Calculated properties

We ran BEEF-vdW on rev-vdW-DF2 geometries on an ordered monolayer of the alcohol C10H5F17O (R-OH → RO* + H*, R = 1H,1H,2H,2H-perfluorodecyl, H* on a surface anion) on pristine GaN(10-10) (2.43 molecules per nm², 2 per cell) (remark: not checked against measurements) and found that its reaction energy per molecule relative to the uncoated surface and gas-phase molecules (negative = favorable) is -3.03 eV.
When an ordered monolayer of the amine C8H19N (R-NH2 → RNH2*, R = octyl) on bare Ta(110) (5.21 molecules per nm², 2 per cell) is calculated with rev-vdW-DF2 (remark: not checked against measurements), the reaction energy per molecule relative to the uncoated surface and gas-phase molecules (negative = favorable) is -1.49 eV, the energy change per unit area on reaction of the gas with the uncoated surface (negative if energy is released) is -7.8 eV/nm² and the bare-substrate work function is 5.00 eV.
We ran rev-vdW-DF2 on an ordered monolayer of the thiol C8H18S (R-SH → RS* + ½ H2, R = octyl) on bare β-Mo2N(001) (3.69 molecules per nm², 2 per cell) (remark: not checked against measurements; r2SCAN+rVV10's magnetism here may be an artefact; the uncoated surface has a lower, rebuilt form) and found that its reaction energy per molecule relative to the uncoated surface and gas-phase molecules (negative = favorable) is -2.76 eV and its energy change per unit area on reaction of the gas with the uncoated surface (negative if energy is released) is -10.2 eV/nm².
We ran r²SCAN+rVV10 on rev-vdW-DF2 geometries on an ordered monolayer of the amine C6H7N (R-NH2 → RNH2*, R = phenyl) on pristine MgO(100) (3.79 molecules per nm², 2 per cell) (remark: not checked against measurements) and found that its reaction energy per molecule relative to the uncoated surface and gas-phase molecules (negative = favorable) is -1.03 eV.